Computed values

According to r2SCAN + SOC, rhombohedral Ag$_{6}$TeO$_{6}$ [#148] (remark: The undoped crystal's own electrons and holes change the coefficient by 10 μV/K or more up to 10¹⁹ per cm³ at 600 K and up to 10²⁰ at 900 K, and the second set's often at heavier doping and lower temperature too. Those values, of which some even have their sign reversed, hang on the gap, and on giving electrons and holes the same relaxation time. r2SCAN usually makes a gap too narrow. HSE06 gives these bands a gap of 1.20 eV) has a σ/τ (undoped, 300 K) of 0.0014 ×10¹⁸ per Ω m s, a σ/τ (undoped, 600 K) of 0.21 ×10¹⁸ per Ω m s and a σ/τ (undoped, 900 K) of 1.3 ×10¹⁸ per Ω m s. At the r2SCAN+rVV10 and r2SCAN level, orthorhombic BaCaMgAsP [#36] shows a highest electromechanical coupling k² in the thickness-shear mode of 11.3 %, a maximum effective transverse piezoelectric coefficient e$_{31}$,f of 1.07 C m⁻² and a maximum thin-film energy harvesting figure of merit of 7.0 GPa. According to r2SCAN+rVV10, monoclinic PtSnS$_{4}$ [#10] (at 600 K) has a frequency at which the normalised accumulated lattice thermal conductivity for 100 nm crystallites reaches 50% of 84 cm^-1 and a frequency at which the normalised accumulated lattice thermal conductivity for 100 nm crystallites reaches 90% of 137 cm^-1. According to r2SCAN + SOC, orthorhombic PtGeS [#29] (remark: The undoped crystal's own electrons and holes change the coefficient by 10 μV/K or more up to 10¹⁸ per cm³ at 900 K, and the second set's often at heavier doping and lower temperature too. Those values hang on the gap, and on giving electrons and holes the same relaxation time. r2SCAN usually makes a gap too narrow. HSE06 gives these bands a gap of 1.39 eV) has an undoped Seebeck coefficient α at 600 K (scattering rate ∝ DOS) of -748 μV/K and an undoped Seebeck coefficient α at 900 K (scattering rate ∝ DOS) of -496 μV/K.